First-principles data

With r2SCAN meta-GGA, we obtain for HfCuGe (P-62m) an atomic volume of 15.8 Å^3/atom.